Q: What does r2SCAN meta-GGA give for La2O2(O2) in Amm2?
A: The max. thickness-shear k² is 6.3 %, the largest effective transverse piezoelectric coefficient of a clamped film is 0.55 C/m2 and the energy harvesting figure of merit in the optimum orientation is 1.9 GPa.

Q: What does r2SCAN meta-GGA give for Rb₂ThF₆ in P6̄2m?
A: The max. thickness-shear k² is 4.5 %, the largest effective transverse piezoelectric coefficient of a clamped film is 0.31 C/m2 and the energy harvesting figure of merit in the optimum orientation is 1.8 GPa.